Relaxed structures from a DFT study of the gas-phase oxidative addition Rh(C2H4)2(acac) + CH3OH → RhH(C2H4)2(CH3O)(acac); acac: acetylacetonate

They can include metastable forms and fragments. Learned potentials proposed many of the starting structures.

A free molecule (10 C, 19 H, 3 O and 1 Rh atoms, singlet), relaxed in ωB97X-D3(BJ):
33
pbc="F F F"
Rh 0.566 -1.025 0.003
C 1.289 -0.335 1.994
H 0.766 -0.923 2.751
H 1.066 0.735 1.979
C 2.371 -0.839 1.315
H 3.036 -0.177 0.755
H 2.752 -1.84 1.529
C -0.309 -2.813 0.858
H -1.325 -2.763 0.462
H -0.201 -2.777 1.945
C 0.734 -3.222 0.052
H 1.69 -3.532 0.483
H 0.541 -3.503 -0.986
C -2.964 1.359 1.273
H -3.064 0.943 2.286
H -3.729 0.878 0.643
H -3.149 2.442 1.294
C -1.601 1.007 0.717
O -1.256 -0.193 0.852
C -0.844 2.034 0.094
H -1.286 3.03 0.081
C 0.391 1.889 -0.548
C 1.019 3.096 -1.206
H 2.055 3.208 -0.853
H 1.062 2.918 -2.292
H 0.46 4.021 -1.014
O 1.083 0.824 -0.672
C -0.575 -0.552 -2.621
H 0.429 -0.332 -3.036
H -1.045 0.416 -2.353
H -1.182 -0.995 -3.433
O -0.545 -1.459 -1.559
H 1.761 -1.52 -0.793

A free molecule (10 C, 19 H, 3 O and 1 Rh atoms, singlet), relaxed in ωB97X-D3(BJ):
33
pbc="F F F"
Rh -0.6 -0.385 0.598
C -2.728 -0.537 0.837
H -3.196 -0.057 -0.028
H -2.943 -0.125 1.825
C -2.212 -1.818 0.724
H -2.277 -2.356 -0.226
H -2.027 -2.412 1.622
C -1.045 2.149 0.189
H -2.05 2.146 -0.241
H -0.213 2.302 -0.506
C -0.84 2.034 1.513
H 0.164 2.062 1.943
H -1.665 1.921 2.219
C -0.304 -0.092 -3.719
H 0.533 0.147 -4.388
H -0.683 -1.098 -3.954
H -1.128 0.617 -3.895
C 0.084 -0.043 -2.258
O -0.858 -0.298 -1.451
C 1.415 0.28 -1.918
H 2.095 0.476 -2.746
C 1.963 0.358 -0.623
C 3.425 0.709 -0.469
H 3.515 1.587 0.189
H 3.915 0.917 -1.429
H 3.939 -0.126 0.031
O 1.356 0.164 0.476
C 0.53 -1.365 3.05
H 1.532 -1.122 2.645
H 0.582 -1.26 4.151
H 0.338 -2.44 2.832
O -0.473 -0.525 2.564
H -0.142 -1.812 0.441
